DFT results

- Cd₄SnSe₅ (I4/mmm), -2% uniaxial deformation along [110]: MS1 density of states within about 0.2 eV of the Fermi level 0.155 states/eV per atom